Task: estimate the transition-state theory on PBEsol with r²SCAN+rVV10's prefactor result for a single Mo adatom on Mo(110) with Zn in a quarter of its top layer (remark: not checked against measurements; the added element's arrangement is assumed; the prefactor is assumed, and may be tenfold off).
Answer: rate per path of exchange with a surface atom (25 °C) 2.3e-06 s⁻¹, rate per path of exchange with a surface atom (100 °C) 0.010 s⁻¹, rate per path of exchange with a surface atom (250 °C) 150 s⁻¹ and rate per path of exchange with a surface atom (400 °C) 31000 s⁻¹

Task: estimate the transition-state theory on r²SCAN+rVV10 result for the Ru monomer on Cu(100) with a quarter of the first-layer atoms replaced by Ir (remark: not checked against measurements; the adatom is metastable, as it's lower once it enters or rearranges the surface; the added element's arrangement is assumed; the prefactor is assumed, and may be tenfold off).
Answer: rate per path of exchange with a surface atom (25 °C) 1100 s⁻¹, rate per path of exchange with a surface atom (100 °C) 91000 s⁻¹, rate per path of exchange with a surface atom (250 °C) 1.4e+07 s⁻¹ and rate per path of exchange with a surface atom (400 °C) 2.3e+08 s⁻¹

Task: estimate the transition-state theory on PBEsol with r²SCAN+rVV10's prefactor result for a single Mo adatom on a 1-ML pseudomorphic Pt overlayer on W(110) (remark: not checked against measurements; functionals disagree on its spin; the added element's arrangement is assumed; the prefactor is assumed, and may be tenfold off).
Answer: rate per path of exchange with a surface atom (25 °C) 360 s⁻¹, rate per path of exchange with a surface atom (100 °C) 39000 s⁻¹, rate per path of exchange with a surface atom (250 °C) 8.2e+06 s⁻¹ and rate per path of exchange with a surface atom (400 °C) 1.6e+08 s⁻¹

Q: What does transition-state theory on PBEsol give for the Mo monomer on Ta(110) with a quarter of the first-layer atoms replaced by Ni (remark: not checked against measurements; the added element's arrangement is assumed; the prefactor is assumed, and may be tenfold off)?
A: The rate per path of exchange with a surface atom (25 °C) is 1.5e+08 s⁻¹, the rate per path of exchange with a surface atom (100 °C) is 1.2e+09 s⁻¹, the rate per path of exchange with a surface atom (250 °C) is 1.2e+10 s⁻¹ and the rate per path of exchange with a surface atom (400 °C) is 4.5e+10 s⁻¹.

Q: What does transition-state theory on RPBE give for a homoepitaxial Co adatom on Co(101̄0) (remark: the same calculation in r2SCAN+rVV10 missed its lab check on barriers; the prefactor is assumed, and may be tenfold off)?
A: The rate per path of exchange with a surface atom (25 °C) is 2e-05 s⁻¹, the rate per path of exchange with a surface atom (100 °C) is 0.061 s⁻¹, the rate per path of exchange with a surface atom (250 °C) is 580 s⁻¹ and the rate per path of exchange with a surface atom (400 °C) is 92000 s⁻¹.